- GeNb2O6 in Cc: DD-r2SCANH with spin-orbit coupling excess of the least direct gap over the band gap by DD-r2SCANH 0.05 eV
- Mn2TaSe6 in C2/m: r²SCAN largest atomic moment 3.63 μB, magnetisation 0.41 T, size of the spin polarisation at Fermi level 86 %, lead of parallel spins over the best other order 26 meV per magnetic atom
- La4P3Br in Cmmm: r²SCAN density 5.39 g/cm³, energy above competing phases 3 meV/atom, cohesive energy 5.26 eV/atom, states at Fermi level 0.38 per eV per atom
- K6CoSe4 in P63mc: r²SCAN formation energy -1.17 eV/atom
- BiWSbO6 in C2: Boltzmann equation in r2SCAN share of the lattice thermal conductivity that is tunnelling between modes at 300 K by the Boltzmann equation in r2SCAN 17.64 %, ratio of the best direction's lattice thermal conductivity to the worst's at 300 K by the Boltzmann equation in r2SCAN 2.21, lattice thermal conductivity in its worst direction at 300 K by the Boltzmann equation in r2SCAN 1.66 W/(m K), mean width of the phonons, as a share of their frequency, at 300 K by the Boltzmann equation in r2SCAN 2.84 %, mean lattice thermal conductivity in r2SCAN at 300 K 2.78 W/(m K)
- (1 1 0)-oriented kesterite Cu2ZnGeS4 surface: r²SCAN surface energy 0.62 J/m2
- (2 0 1)-oriented BaSr2Sn3O9 surface in C2: r2SCAN+rVV10 surface energy 1.51 J/m2
- CsLiZnS2 in I-4m2: AMSET without the carriers' screening of phonons (r2SCAN's bands fitted to HSE06's, with spin-orbit coupling) share of polar phonons in the pure crystal's scattering of electrons at 600 K 98 %, ratio of the best axis's peak power factor with electrons at 600 K by AMSET to the worst axis's at that doping 1.8, peak power factor with electrons at 600 K by AMSET along the best axis 2.2 μW/(cm K²), conductivity with 10¹⁹ electrons per cm³ at 600 K by AMSET 29 S/cm, mobility with 10¹⁹ electrons per cm³ at 600 K by AMSET 18 cm²/(V s)